First-principles data

With rev-vdW-DF2, we obtain for the band of the antisymmetric Si-H stretch of SiH3 bonded to Si (one mode per cell) at the reacting site after the step Si2H6(g) → Si2H5* + H* (at two bonded surface atoms (bare Ge and bare Ge)) on otherwise H-saturated Si(110) surface (cell area 1.3 nm²) (remark: the product may have lower forms) a mean length of the bonds involved in the stretch of 1.495 Å.
Calculations on the band of the Hf-Cl stretch of Cl bonded to Hf (one mode per cell) at the reacting site after the step HfCl4 → HfCl3* + Cl* on bare α-quartz SiO2(0001), closed by siloxane bridges (cell area 1.4 nm²) with r²SCAN+rVV10 (remark: the product may have lower forms) yield a mean length of the bonds involved in the stretch of 2.305 Å and a Cartesian interatomic force constant along the bond of 15.1 eV/Å².